At the PBEsol on r2SCAN geometries level, the model's 12 N atoms bonded to five Ta in the electrode in a stack of TaN(001)/a-HfO2/TaN(001) stack (remark: atoms' shifts narrowly missed their lab check; one small model of the interface) shows a mean initial-state N 1s binding-energy shift (relative to the mean line inside the electrode) of -0.45 eV, a lowest initial-state N 1s binding-energy shift (relative to the mean line inside the electrode) of -0.66 eV and a highest initial-state N 1s binding-energy shift (relative to the mean line inside the electrode) of -0.28 eV.
At the PBEsol on r2SCAN geometries level, the model's 60 N atoms bonded to six Ti in the electrode in a stack of orthorhombic-phase Hf0.5Zr0.5O2 with TiN(111) top and bottom electrodes (remark: atoms' shifts narrowly missed their lab check; one small model of the interface; the stack's own moments are left out) shows a mean initial-state N 1s binding-energy shift (relative to the mean line inside the electrode) of 0.21 eV, a lowest initial-state N 1s binding-energy shift (relative to the mean line inside the electrode) of -0.03 eV and a highest initial-state N 1s binding-energy shift (relative to the mean line inside the electrode) of 0.43 eV.
According to PBEsol on HSE06 geometries, the model's 14 N atoms bonded to two Si and one H in the amorphous Si3N4 in a stack of Si3N4-covered Si(001) (remark: atoms' shifts narrowly missed their lab check; one small model of the interface) has a mean initial-state N 1s binding-energy shift (relative to the mean line inside the amorphous Si3N4) of -0.06 eV, a lowest initial-state N 1s binding-energy shift (relative to the mean line inside the amorphous Si3N4) of -0.36 eV and a highest initial-state N 1s binding-energy shift (relative to the mean line inside the amorphous Si3N4) of 0.31 eV.